Calculated properties

orthorhombic CaTiO3 [Pnma], neutral O vacancy / r²SCAN / ΔM_tot per vacancy: 0.00 Bohr magnetons
AlAsO4 [I-4] / G₀W₀@r²SCAN / computed electronic energy gap E_g in the G0W0 approximation: 8.49 eV
alumina [Pna2_1, No. 33] / r²SCAN / formation energy: -3.28 eV/atom [observed: formation enthalpy -1666.5 kJ/mol (κ, 298 K)]
Mn2FeSn [Imm2], (112) surface / r²SCAN / surface energy γ: 1.18 J m-2